At the r2SCAN on HSE06 geometries level, a carbon-for-nitrogen substitution adjacent to a hydrogen interstitial defect in 2H-AlN (charge -1, spin 1/2, about Cs symmetry, nucleus: Al with 1 H at 1.80 Å, 3 N at 1.92 Å and 1 C at 1.96 Å, 1.8 Å from the atom with the most spin) (remark: this charge is never the stable one) shows a ²⁷Al CQ of -3.24 MHz and a Voronoi atomic spin population ρ of 0.019 electrons.

According to r2SCAN on HSE06 geometries, an oxygen vacancy defect adjacent to a hydrogen interstitial defect in alpha-Al2O3 (R-3c, #167) (charge 0, spin 1/2, about C1 symmetry, nucleus: Al with 5 O at 1.85 to 2.07 Å, 2.72 Å from the atom with the most spin) (remark: this charge is never the stable one) has a ²⁷Al CQ of 4.43 MHz and a Voronoi atomic spin population ρ of 0.150 electrons.